First-principles data

aqueous-phase [Cr(C4H3O6)(H2O)3], octahedral, quartet, ligand bound by 1 alcohol O and 2 carboxyl O, protonated at alcohol O; ligand, in any protonation state: L-tartrate by ωB97M-V/SMD//B3LYP-D4 with no outer waters -> WBI(Cr–O_alcohol) 0.63, Wiberg bond order, Cr–carboxyl O (minimum) 0.43, largest chromium–carboxyl oxygen Wiberg bond order 0.45, lowest Cr–OH2 Wiberg bond index 0.24, max Wiberg BO for Cr–aqua bonds 0.28